When HgV3 (Pm-3n, cubic) (spin-paired calculation) is calculated with r²SCAN, the crystal density is 9.92 g/cm³, the cohesion energy is 3.40 eV/atom and the density of states at the Fermi energy is 1.983 per eV per atom.

When F4MnTl (C2/c, monoclinic) is calculated with r2SCAN+U, the crystal density is 6.14 g/cm³ and the E_compound − E_competing phases is -31 meV atom⁻¹.